With PBE, we obtain for a 2D form of ZrSnF<sub>6</sub> (under an in-plane biaxial strain of +1%) an ionization energy of 7.01 eV.
With PBE, we obtain for Ti2PtNiSi4 (space group Pm) (+1.6% biaxial strain in the (001) plane) a maximum first-shell bond length around silicon of 2.943 Å and a strain perpendicular to the (001) plane of -1.525 %.
With rev-vdW-DF2, we obtain for trigonal TiSiC<sub>2</sub> (space group P3m1) (ordered P3m1 structure with 12% unlike-atom pairs) (remark: doubtful: it includes the strain energy of another functional's geometry) a total energy with respect to the P3m1 configuration with 25% unlike-atom pairs of -19.95 meV atom⁻¹.
Calculations on monoclinic Mo<sub>3</sub>HfN<sub>4</sub> (space group P2/m) with PBE yield an average volume per atom of 10.5 Å^3/atom.
Calculations on monoclinic Ge<sub>5</sub>SiP<sub>6</sub> (space group Cm) (under uniaxial strain of -1.2% in the [100] direction) with PET-OMAD-S+D3(BJ) (machine-learned potential) yield a strain energy per atom of 0.420 meV atom⁻¹ and a tension-positive uniaxial stress of -0.613 GPa.
With PBEsol, we obtain for rhombohedral Ti<sub>4</sub>TaC<sub>5</sub> (space group R-3m) (under uniaxial strain of -1.5% in the [0001] direction) an average DOS within approximately ±0.2 eV of the Fermi level of 0.217 states/eV per atom, a strain energy per atom of 3.329 meV atom⁻¹ and a tension-positive uniaxial stress of -6.829 GPa.
With SevenNet-l3i5+D3(BJ) (machine-learned potential), we obtain for layered hexagonal scandium mononitride an enthalpy of formation of -1.92 eV per atom. Experiment gives ScN (Fm-3m) a formation enthalpy of -68 kcal/mol (298 K).
Calculations on orthorhombic ordered W<sub>0.5</sub>Mo<sub>0.5</sub>Te<sub>2</sub> (space group Pmn2<sub>1</sub>) with optB88-vdW yield an average DOS within approximately ±0.4 eV of the Fermi level of 0.320 states/eV per atom.
With r²SCAN, we obtain for a 2D form of ordered W<sub>0.5</sub>Mo<sub>0.5</sub>S<sub>2</sub> (under an in-plane biaxial strain of -0.5%) (remark: doubtful) a directional harmonic mean hole mass ⟨1/m<sub>h</sub>*⟩⁻¹ of 0.469 m₀.
Calculations on tetragonal rutile vanadium dioxide (P = 10 GPa) with LDA yield an average DOS within approximately ±0.2 eV of the Fermi level of 0.735 states/eV per atom.
Calculations on cubic Sn<sub>2</sub>Sc (space group Fd-3m) with LDA yield an average DOS within approximately ±0.2 eV of the Fermi level of 1.175 states/eV per atom.
With B3LYP, we obtain for zinc-blende CdTe (space group F-43m) a computed smallest direct gap of 1.901 eV. Experiment gives it a band gap of 1.5 eV (sphalerite, at Γ).
With WC, we obtain for monoclinic TiHfPbCaO<sub>6</sub> (space group Pm) (P = 6 GPa) (remark: doubtful: the cells may differ in a second way, such as a distortion that only some of them made, so their differences needn't come from the stated change) a directional harmonic mean hole mass ⟨1/m<sub>h</sub>*⟩⁻¹ of 1.482 m₀.
Calculations on monoclinic WNbO<sub>4</sub> (space group P2<sub>1</sub>/c) with PBE yield a unit-cell edge length a of 5.027 Å, a cell parameter along the b axis of 5.066 Å, a lattice parameter c of 5.056 Å, a mass per unit volume of 8.790 g/cm3, an average nearest-neighbor distance ⟨d<sub>NN</sub>⟩ of 2.035 Å and an angle between the a and c axes of the conventional cell of 91.19 °.
With r²SCAN, we obtain for Ag3CuIn8 (space group C222) (-0.8% uniaxial strain along [100]) an average volume per atom of 21.6 Å^3/atom.
Calculations on monoclinic NiRbCs<sub>2</sub>F<sub>6</sub> (space group C2/m) with PBE+U yield a net magnetization of 0.30 μB per atom.